formula; space group; system; theory; remark; result
Li2HfWO6; R3; Nb substituting for Hf, 1 in 4; PW91; doubtful; "net spin magnetic moment per cell 0.333 Bohr magnetons; largest atomic spin magnetic moment 0.068 Bohr magnetons"
Ti₃Se₄(0001) slab; P6₃/m; 5.3 Å thick film; PBE; -; ionization potential (IP) 4.53 eV
ZnAl₆SiN₈; Pm; neutral N vacancy (site 6 of 6), 32 atoms per supercell, pure elements as reference; r2SCAN; doubtful: it includes the strain energy of another functional's geometry; defect formation energy 6.53 eV
YFeNi₂Pt₂; Amm2; -; LDA; -; net magnetization 0.53 μB/atom
titanium monosilicide (TiSi); Cmmm; (0 1 0) face, 16.7 Å thick film; PET-OMat-S (machine-learned potential); -; surface energy 1.03 J m-2
indium monoiodide (InI); Cmcm; (1 0 0) face, 7.1 Å thick film; PBEsol; -; surface energy 0.22 J m-2
HgZnSe₂(11-20) slab; R3m; 8.3 Å thick film; PET-MAD-S 1.6 (machine-learned potential); -; surface energy 0.26 J m-2
zirconium oxide (ZrO₂); P4₂/nmc; (1 0 1) face, 11.8 Å thick film; r2SCAN+D3(BJ); -; ionization potential (IP) 7.07 eV
Ge3Si2C3; P3m1; -; SevenNet-l3i5 (machine-learned potential); -; volume 14.1 Å³ per atom
HfZrTi₂O₈; Pm; neutral H interstitial defect, 24 atoms per supercell, pure elements as reference; PBE; doubtful: it includes the strain energy of another functional's geometry; defect formation energy 0.94 eV
Ta₂Nb₂C₃; R3m; Mo dopant on a Nb site (3-fold site), 1 out of 8; WC; -; mean density of states in a window of roughly ±0.4 eV centred on E_F 0.396 states/eV per atom
WMo3S5Se3; Pm; neutral Se vacancy (next to 2 Mo and 1 W), 24-atom cell, from the pure elements; PBE+D3(BJ); -; defect formation energy 2.90 eV
Ti₂CO(11-20) slab; R-3m; 9.0 Å thick film; PBEsol; -; surface energy 2.84 J m-2
WMo; Cmmm; -; PBEsol; -; "mean density of states in a window of roughly ±0.2 eV centred on E_F 0.534 states/eV per atom; ⟨v_F⟩ 7.764 10⁵ m/s"
gallium monoselenide (GaSe); -; 2D form; HSE06@PBE; -; theoretical E_g 2.60 eV
AlInO3; R3c; -; MACE-MPA-0+D3(BJ) (machine-learned potential); -; "Voigt–Reuss–Hill shear modulus 95.71 GPa; E_VRH 242.5 GPa; elastic modulus C11 360.5 GPa; elastic modulus C12 156.6 GPa; elastic modulus C13 90.46 GPa; elastic modulus C33 228.6 GPa"